aqueous [WO2(OH)(H2O)3]⁺ ion, S = 0 state in a distorted octahedral environment by ωB97M-V/SMD//B3LYP-D4 with no outer waters => Wiberg bond order, W–oxo (minimum) 1.73, highest Wiberg bond index between tungsten and an oxo oxygen 1.74, Wiberg bond order of the W–hydroxide bond 0.89, smallest Wiberg bond order among the W–OH2 bonds 0.25, max Wiberg BO for W–aqua bonds 0.34